Task: estimate the r2SCAN meta-GGA result for the (321) surface of Cr (space group Im-3m).
Answer: WF 4.10 eV
In the lab, Cr (Im-3m) shows a work function of 4.5 eV (in vacuum).

Q: What does r²SCAN+rVV10 give for Hf2AsTe2 (space group R-3m)?
A: The shear elastic modulus is 28 GPa and the E-modulus is 69 GPa.

Q: What does r2SCAN meta-GGA give for hexagonal delafossite YCuO2?
A: The (∂E_g/∂T)_V at T ≈ 300 K (fixed cell, r²SCAN phonons) is -0.645 meV/K.

Task: estimate the r2SCAN meta-GGA result for MnCoGa (space group P-3m1) (no spin).
Answer: cell volume per atom 11.2 A^3/atom

Task: estimate the Boltzmann equation in PET-MAD, on a structure that the potential relaxed and DFT didn't result for BaCu2Te2 (space group Pnma) (temperature: 300).
Answer: fractional contribution of the wave-like channel to κ_ph at T = 300 K from the BTE using a machine-learning potential (MLP) 26.69 %, τ_4ph⁻¹/τ_tot⁻¹ for heat-carrying phonons at T = 300 K (machine-learned potential, Boltzmann equation) 15.6 %, phonon mean-free-path at a normalised accumulated thermal conductivity of 0.5 at 300 K (Peierls–Boltzmann equation, ML interatomic potential) 9.2 nm, lattice contribution to the a-axis thermal conductivity at 300 K (MLFF + BTE) 0.63 W m-1 K-1, MLIP-BTE κ_l ∥ b at 300 K 0.82 W m-1 K-1 and MLIP-based BTE lattice thermal conductivity along c at 300 K 0.53 W m-1 K-1
When it is measured, the thermal conductivity is 2.3 W/(m K) (α-BaCu2S2 type, 300 K, as-prepared, degenerate semiconductor) and the thermal conductivity is 0.9 W/(m K) (298 K).

Task: estimate the AMSET (on r²SCAN's bands) result for cubic spinel zinc indate.
Answer: μ_n (photodiode) 345.4 cm²/(V s) and hole mobility in the photodiode 9.6 cm²/(V s)

Q: What does r2SCAN meta-GGA give for Sr3Pd2As3 (space group Cmcm)?
A: The enthalpy of formation is -1.11 eV per atom.

Task: estimate the r2SCAN meta-GGA result for PtZn2Ga (space group P63/mmc).
Answer: shear elastic modulus 48 GPa and E-modulus 128 GPa